Calculated properties

1. non-crystalline In-Ga oxide of metal composition In:Ga = 1:2, O atom (bonded to 1 In and 2 Ga; 2.96 Å from the defect) at an O vacancy with one H 3.6 Å away (charge -1; as H on metal; the missing O was bonded to 1 In and 2 Ga; the metals nearest to the vacant site are In at 1.5 Å, Ga at 1.7 Å, In at 2.5 Å, Ga at 3.0 Å and Ga at 3.3 Å): r²SCAN (remark: such values missed their lab check; a learned potential made the glass; metals trap two of the electrons, and in HSE06 such forms are almost never as stable as charge +1) ¹⁷O quadrupole coupling constant (C_Q) 5.51 MHz, asymmetry parameter η of the electric field gradient tensor 0.15
2. hydroxylated alpha-Al2O3 (0001) carrying 15.3 × 10¹⁴ bridging OH/cm², band of the O-H stretch of weakly hydrogen-bonded OH bonded to two Al (the higher in wavenumber of 2 such; one mode per cell) at the reacting site after the step O-SiMe3* + Al2Me6 → O-Al2Me5* + SiMe4 (earlier: SiMe3(NMe2) binds at O-H and loses NMe2 as HNMe2), simulation cell of 1.4 nm²: r2SCAN+rVV10 (remark: such values missed their lab check in r2SCAN+rVV10; the product may have lower forms) ν̃_harm 3861 1/cm, vibrational wavenumber in the harmonic approximation with hydrogen exchanged for deuterium 2810 1/cm
3. gaseous SbMe2(NHtBu), name: (tert-butylamido)dimethylantimony: CCSD(T)//ωB97X-D3(BJ) (remark: not checked against measurements) ionisation energy (vertical) 8.29 eV, IP_ad 7.46 eV
4. ordered Hf0.5Zr0.5O2 (space group No. 7), Sc–F complex (Sc_Hf–F_O), spin-1/2 center of approximate C1 symmetry in the +1 charge state, on the O site bonded to 2 Hf and 1 Zr (mean bond length 2.11 Å), polar o-phase, Hf and Zr ordered on alternate (001) planes: DD-PBE0 on HSE06 geometries (remark: a lower, rearranged state exists) spin population summed over all F atoms 0.00 electrons, spin population summed over all Hf atoms -0.01 electrons, spin population summed over all O atoms 1.04 electrons, spin population summed over all Sc atoms -0.01 electrons, spin population summed over all Zr atoms -0.03 electrons
5. t-Hf0.5Zr0.5O2:Er (P42/nmc) with 6.25% Er on the cation sublattice and 1.56% charge-compensating V_O on the O sublattice, film constrained in plane to the (111) net of the polar phase, biaxially strained by 0%, own lowest-energy orientation, alloy modeled by one Hf15Zr15Er2O63 SQS: r²SCAN (remark: the same calculation in r2SCAN+rVV10 missed its lab check) total energy difference with respect to the Pca2_1 ferroelectric film 26.9 meV per formula unit
6. m-HfO2 (001) slab in vacuum (P21/c, 6 cation layers), 2×1 cell, bare faces, 2 lutetium in place of hafnium and 1 oxygen vacancy per 53 Å² cell, dopants in the first cation layer from the surface: r2SCAN+rVV10 (remark: not checked against measurements) average bond-vector distortion on doping, cation layer 1 counted from the dopant side 0.67 Å, average bond-vector distortion on doping, cation layer 2 counted from the dopant side 0.17 Å, average bond-vector distortion on doping, cation layer 3 counted from the dopant side 0.07 Å, average bond-vector distortion on doping, cation layer 4 counted from the dopant side 0.04 Å, average bond-vector distortion on doping, cation layer 5 counted from the dopant side 0.02 Å, average bond-vector distortion on doping, cation layer 6 counted from the dopant side 0.01 Å
7. amorphous mixed oxide of indium, gallium and zinc in the atomic proportions 3:2:1, Ga atom (bonded to 4 O; 3.27 Å from the defect) at an O vacancy holding one H (charge +1; as H on metal; the missing O was bonded to 2 In, 1 Ga and 1 Zn; nearest metals Ga at 1.8 Å, Zn at 2.1 Å, In at 2.2 Å, In at 2.5 Å and In at 3.4 Å): r²SCAN (remark: such values missed their lab check; a learned potential made the glass) gallium-71 quadrupolar coupling C_Q 11.2 MHz, asymmetry parameter η of the electric field gradient tensor 0.20
8. clean Cu(111), C atom (bonded to 3 H and C; one of 6 alike) of intact adsorbed W(NtBu)2(NMe2)2, areal coverage of 0.67 per square nanometer: r2SCAN ΔSCF on r2SCAN+rVV10 geometries (remark: not checked against measurements; the hole is probably overscreened in this small cell; a charge-transfer final state, so the main line may lie higher) core-level C 1s binding-energy shift (relative to C bonded to 3 H and C in gaseous W(NtBu)2(NMe2)2, after adding the adsorbate-free surface's work function) 0.21 eV, final-state (screening) part of the C 1s shift (relative to C bonded to 3 H and C in gaseous W(NtBu)2(NMe2)2, after adding the adsorbate-free surface's work function) -1.39 eV
9. Be-doped InAlP2 (P-4m2, 1.4×10²¹ cm⁻³, 12.5% of In sites substituted), ordered alloy, neutral dopants in a periodic supercell, undoped r2SCAN lattice parameters, without SOC: LAK on r2SCAN geometries (remark: not checked against measurements) free-hole count per dopant 1
10. hydrogen-containing amorphous carbon (36 at.% H, cell formula C96H54), reaction C-C + HBr → C-Br + H-C of one molecule with one C-C bond, avg. over 2 typical bond sites: rev-vdW-DF2 on r2SCAN+rVV10 geometries (remark: barely checked against measurements; the glass is a bond-switching model; probably about 0.2 eV too low, to judge by coupled cluster on molecules; many such bonds gave no path; at some sites the product is barely a minimum) barrier height ΔE‡ relative to the infinitely separated molecule and glass 3.23 eV, E_act with respect to the molecule's most favorable state next to the bond 2.12 eV
11. Cl-covered Ge(110), reaction PH3(g) + Cl* → PH2* + HCl(g) (exchange with a surface group; the two bonds swap partners) at a surface Ge atom, 1.36 nm² cell: transition-state theory on HSE06-D3(BJ)//r2SCAN+rVV10 (remark: not checked against measurements; includes the strain of a crowded layer) log10 of the reaction rate per free site in s⁻¹ from the gas at 1 Torr and 300 °C -15.4, log10 of the reaction rate per free site in s⁻¹ from the gas at 1 Torr and 400 °C -12.8, log10 of the reaction rate per free site in s⁻¹ from the gas at 1 Torr and 500 °C -10.9, log k (base 10, s⁻¹) referenced to the adsorbed state, T = 300 °C -8.3
12. 6-cation-layer rutile (P42/mnm) GeO2(101) slab in vacuum, 2×1 slab, coverage of 6 H2O per 46 Å² on each face: PBEsol on r2SCAN+rVV10 geometries (remark: not checked against measurements) excess energy over bulk rutile (space group P42/mnm) and isolated H2O at 0 K -244.6 meV per cation
13. otherwise clean Si(001)-2×1, with its top layer of Ge, reaction C3H7* → H* + C3H6(g) (β-hydride elimination; the group's β H atom goes to a surface Ge atom that is two bonds from its site) at the two atoms of one dimer (Ge-C3H7 and Ge-H), 2.36 nm² cell: rev-vdW-DF2//r2SCAN+rVV10 (remark: not checked against measurements; a spin crossing wasn't calculated; a state with two lone dangling bonds may have a lower, spin-polarized form) activation energy 1.49 eV, E_a,rev (from adsorbed products) 0.43 eV, largest energy rise from any state to any later state along the reaction coordinate, including product desorption 1.94 eV
14. non-crystalline Ga-Zn oxide of metal composition Ga:Zn = 2:1, Ga atom (bonded to 4 O; 3.53 Å from the defect) at interstitial H (charge -1; as H on metal; nearest metals Ga at 1.5 Å, Ga at 2.5 Å, Ga at 2.8 Å, Ga at 3.0 Å and Ga at 3.1 Å): LAK on r2SCAN geometries (remark: such values missed their lab check; a learned potential made the glass; usually not the lowest form at this charge) gallium-71 quadrupolar coupling C_Q -15.4 MHz
15. bare (001) surface of the monoclinic polymorph of ZrO2, ordered monolayer of the amine C12H27N (R-NH2 → RNH2*, R = dodecyl), molecules packed at 2.48 per nm², 2 to a cell: optB88-vdW on rev-vdW-DF2 geometries (remark: not checked against measurements; the surface may rebuild to a lower form; includes a rearrangement of the surface) average reaction energy per adsorbate (uncoated surface and gas as reference, negative = favourable) -2.83 eV
16. cassiterite (SnO2), Sb–Al complex (Sb_Sn–Al_Sn), charge +1, spin 1/2, about C1 symmetry, nucleus: Sn with 6 O at 2.06 to 2.11 Å, 3.67 Å from the atom with the most spin: r2SCAN on HSE06 geometries site spin magnetisation (Voronoi-cell integration) -0.001 electrons
17. single Si vacancy in the near-interface region of Si3N4 on (001)-oriented Si, 5.4 Å into Si from interface 1, 4-fold Si-coordinated site: r²SCAN (remark: one site in one model; the same calculation in HSE06 missed its lab check) trap energy E_T − E_V for the 0/-1 transition, referenced to the Si valence band 0.69 eV
18. hexagonal La2O3 (space group No. 164), Ni on the La site, charge +1, spin 2, about Cs symmetry, nucleus: La with 7 O at 2.37 to 2.76 Å, 3.93 Å from the atom with the most spin, mean of 2 alike: HSE06 (remark: hardly checked against measurements for such a metal; a lower, rearranged state exists; the isotropic part lacks core polarization) ¹³⁹La Fermi contact hyperfine coupling 3.76 MHz, ¹³⁹La dipolar hyperfine term A_dip (A∥ = A_iso + 2A_dip) 1.01 MHz
19. Ta4N5 (space group I4/m), interstitial F, under 1 bar each of HF and H2, if no compound forms: r²SCAN (remark: not checked against measurements) common logarithm of the equilibrium F-to-host atom ratio in solid solution at 100 °C -42.1, common logarithm of the equilibrium F-to-host atom ratio in solid solution at 400 °C -25.5, common logarithm of the equilibrium F-to-host atom ratio in solid solution at 800 °C -17.7
20. Mg_Ga-H complex near the a-HfO2/a-InGaZnO4 interface, in the amorphous InGaZnO4, 3.1 Å away from interface 1: HSE06 (remark: one site in one model; its depth differs with its charge) total spin magnetic moment (q = +2) 0.00 Bohr magnetons
21. gas-phase oxidative addition Ru(Me-amd)2(CO) + CH3OH → RuH(Me-amd)2(CH3O)(CO), Me-amd: N,N'-dimethylacetamidinate: ωB97X-D3(BJ) (remark: the path may end in a higher isomer of the product) q(Ru) (Hirshfeld, product) 0.53 e
22. bixbyite In2O3, N–Mo complex (N_O–Mo_In), charge +1, spin 1/2, on the In site with 6 O at a mean 2.19 Å, about C1 symmetry, nucleus: Mo with 1 N at 1.76 Å and 5 O at 1.99 to 2.21 Å, part of the defect and with the most spin: r2SCAN on HSE06 geometries site spin magnetisation (Voronoi-cell integration) 0.858 electrons
23. Ge(001)-(2×1), bare except at the reaction site, reaction SiH2Cl* → SiH2* + Cl* (decomposition of an adsorbed fragment; the group's Cl moves to a surface Ge atom that is three or more bonds from its site, and its Si atom bonds to a surface Ge atom that is two bonds from its site) at the two atoms of one dimer (Ge-SiH2Cl and Sn-Cl), surface supercell of 2.56 nm²: HSE06-D3(BJ)//r2SCAN+rVV10 (remark: not checked against measurements; the reference surface relaxed to a lower form) ΔE_r (product at best site found) 0.15 eV
24. a single Ga adatom on Pd(100): RPBE (remark: the same calculation in r2SCAN+rVV10 missed its lab check on barriers; the slab's magnetism may be an artefact) hopping barrier along the easiest diffusion direction 0.777 eV, activation energy for adatom exchange with a surface atom 0.590 eV